With DFT (r2SCAN), we obtain for the (100) surface of LiSrN (P42/mmc) (ending in half a plane of Li2N over Sr2N) a surface energy of 0.82 J m-2.
With DFT (r2SCAN), we obtain for the (001) surface of MnP-type PdSi (Pnma) (ending in Si over Pd) a surface energy of 1.46 J m-2.